{"formula": "tetragonal Mg₄NiSc₅", "sg": "P4/mmm", "case": "-1% uniaxial deformation along [001]", "xc": "r²SCAN", "cell length a [Å]": 3.234, "c-axis length [Å]": 20.85, "ρ [g/cm³]": 2.900, "average nearest-neighbor distance ⟨dNN⟩ [Å]": 3.043, "shortest center-to-vertex distance in the Sc coordination polyhedron [Å]": 2.727, "maximum distance from Sc to its first-shell neighbors [Å]": 3.238}
{"formula": "tetragonal AlGaIn₂S₄", "sg": "I-4", "xc": "B1WC", "theoretical energy gap [eV]": 2.35}
{"formula": "hexagonal SZn", "sg": "P6₃mc", "xc": "HSE", "theoretical minimum vertical band gap [eV]": 3.407, "measured": "SZn (sphalerite, F-43m): band gap 3.7 eV (0 K)"}
{"formula": "TiCrIrZn", "sg": "F-43m", "xc": "rSCAN", "density of electronic states g(E) within roughly 0.2 eV on either side of the Fermi level [states/eV per atom]": 0.089, "spin polarization P close to the Fermi level [%]": 39.32, "highest spin magnetic moment among all atomic sites [Bohr magnetons]": 2.950}
{"formula": "hexagonal CCaN₂", "sg": "P6₃/mmc", "xc": "EV93", "conduction-band effective mass [m0]": 0.77}
{"formula": "tetragonal Eu₄OSb₂", "sg": "I4/mmm", "xc": "r²SCAN", "spin polarization P close to the Fermi level [%]": 98.68, "highest spin magnetic moment among all atomic sites [Bohr magnetons]": 6.573}
{"formula": "TaNbSn2Se6Te2", "sg": "P3m1", "xc": "PET-OMAD-S (machine-learned potential)", "remark": "doubtful: it includes the strain energy of another functional's geometry", "formation energy [eV atom⁻¹]": -0.45}
{"formula": "trigonal C₅Si₂Ta₂Ti", "sg": "P3m1", "case": "P3m1 ordering, 30% unlike pairs", "xc": "HSE", "remark": "doubtful: it includes the strain energy of another functional's geometry", "formation energy [eV atom⁻¹]": -0.07}